Formula	Symmetry	Method	Remark	Magnetic moment [μB per atom]
Li2ZnTiO4	Pmn21	r²SCAN+U	-	0.00
NaMgTl	P4/nmm	r2SCAN	-	0.00
Na6Fe3(PO4)4	I-43d	r²SCAN+U	the magnetic order is undecided	0.00
rhombohedral nickel trifluoride	R-3c, #167	r2SCAN	-	0.25
GaAlB2O6	R-3, #148	HSE06	-	0.00
Ta3C2	R-3m	r²SCAN+rVV10	-	0.00
SnHgCs2Se2S2	C2/c, #15	r2SCAN	-	0.00
Zn2InNS2	Imm2	r²SCAN+rVV10	-	0.00
AlMg2Y2LiB12	Pmc2_1, #26	r2SCAN	-	0.00
HfTi5GaBiH2	P4/mmm	PBEsol	-	0.00
AlIn3S6	R3, #146	r2SCAN	-	0.00
SbTe4	C2/m, #12	rev-vdW-DF2	-	0.00